Computed values

| Compound | Symmetry | System | Method | Remark | Result |
|---|---|---|---|---|---|
| Cu$_2$HfSe$_3$ | P2$_1$/m, #11 | - | HSE06+D3(BJ) | doubtful: it includes the strain energy of another functional's geometry | formation energy from the elements -0.8 eV atom⁻¹ |
| RuTa$_{15}$ | Pm$\bar{3}$m, #221 | neutral O interstitial, 32-atom host supercell | r²SCAN | - | largest atomic shift in the host crystal 0.350 Å |
| AlSiTe | R$\bar{3}$m, #166 | isolated sheet, 2 monolayers | rVV10 | - | valence band maximum below the vacuum level 4.9 eV |
| Al2V2O7 | C2/c | (001) surface, 4.8 Å film | HSE | - | magnetic moment 0.2 μB per atom |
| Cu$_2$Mn$_4$NiPd$_5$ | I4/mmm, #139 | - | r²SCAN | - | cell volume per atom 14 Å3/atom |
| C$_2$SeSnTi$_4$(11$\bar{2}$0) surface | P$\bar{6}$m2, #187 | 4.8 Å thick layer | LDA | - | E$_{vac}$ − E$_F$ 4.1 eV |
| EuHg | Pm$\bar{3}$m, #221 | neutral Hg on the Eu site, 32-atom host supercell | r²SCAN | - | electron spin polarization in an energy window around E$_F$ 69.54 %; cell spin magnetic moment 107.7 μ_B; largest on-site spin moment 6.971 μ_B |
| CoNi$_2$Pt$_2$Si$_4$(11$\bar{2}$0) surface | P3m1, #156 | 3.9 Å thick layer | HSE | - | E$_{vac}$ − E$_F$ 4.8 eV |
| Ge$_2$Pt | Pnnm, #58 | - | r²SCAN | - | average DOS within approximately ±0.4 eV of the Fermi level 0.369 states/eV per atom |
| CsI$_5$Rb$_4$(11$\bar{2}$0) surface | R$\bar{3}$m, #166 | 10.4 Å thick layer | HSE | - | γ$_{surf}$ 0.2 J/m² |
| Ag$_3$PdSc$_4$ | P4/mmm, #123 | - | optB88-vdW | - | average DOS within approximately ±0.2 eV of the Fermi level 0.860 states/eV per atom |
| PdPt$_4$S$_8$ | R$\bar{3}$m, #166 | - | LDA | - | average DOS within approximately ±0.4 eV of the Fermi level 0.183 states/eV per atom |
| MgZnSi2As4 | Ama2 | - | GGA-PBEsol | - | cell volume per atom 23 Å3/atom |
| At$_4$Au$_2$Zn(101) surface | I$\bar{4}$2m, #121 | 11.4 Å thick layer | HSE | - | E$_{vac}$ − E$_{CBM}$ 3.8 eV |
| CNSiTi$_4$ | Cmc2$_1$, #36 | - | HSE | - | average DOS within approximately ±0.4 eV of the Fermi level 0.320 states/eV per atom; alloy formation enthalpy from the Cmcm parent compounds Ti$_4$SiN$_2$ and Ti$_4$SiC$_2$ -16.40 meV per atom |
| Co$_5$Se$_8$ | F$\bar{4}$3m, #216 | - | r²SCAN | - | cell volume per atom 18 Å3/atom |
| Re3CdGe2 | P6/mmm | - | r2SCAN+rVV10 | - | cell volume per atom 18 Å3/atom |
| CuInMg$_4$(001) surface | C2/c, #15 | 9.9 Å thick layer | GAM | - | E$_{vac}$ − E$_F$ 3.5 eV |
| NiSc$_3$Zn$_2$(110) surface | P4/mmm, #123 | 9.1 Å thick layer | MACE-MPA-0 (machine-learned potential) | - | γ$_{surf}$ 1.2 J/m² |
| Ta5Nb2 | - | (101) film, about 10 Å thick ({710} on the underlying cubic axes), with W for the outermost Ta | GGA-PBEsol | - | E$_{vac}$ − E$_F$ 3.9 eV |
| Ta$_8$W(100) surface | I4/mmm, #139 | 9.8 Å thick layer | HSE | - | E$_{vac}$ − E$_F$ 3.8 eV |
| AlBaGa$_3$(100) surface | I4mm, #107 | 9.1 Å thick layer | N12 | - | average DOS within approximately ±0.2 eV of the Fermi level 0.545 states/eV per atom |
| Mg3Zn2 | Immm | (100) surface, 8.8 Å film | GGA-PBEsol | - | γ$_{surf}$ 0.9 J/m² |
| Cd$_7$PbS$_8$ | Amm2, #38 | - | r²SCAN | - | formation energy from the elements -0.8 eV atom⁻¹ |